Mg₂RhAg (space group P4/mmm); r2SCAN; average Bader charge of Mg 1.57 e; average Bader charge of Rh -1.89 e; average Bader charge of Ag -1.26 e
ErNiAl₄ (space group Cmcm); r2SCAN; average Bader charge of Er 1.42 e; average Bader charge of Ni -3.73 e; average Bader charge of Al 0.58 e
Y₃ZnGa₁₂ (space group P4/mmm); r2SCAN; average Bader charge of Y 1.50 e; average Bader charge of Zn 0.10 e; average Bader charge of Ga -0.38 e
SnW3(PO4)6 (space group P1); r2SCAN+U; average Bader charge of Sn 2.80 e; average Bader charge of W 2.95 e; average Bader charge of P 3.92 e; average Bader charge of O -1.47 e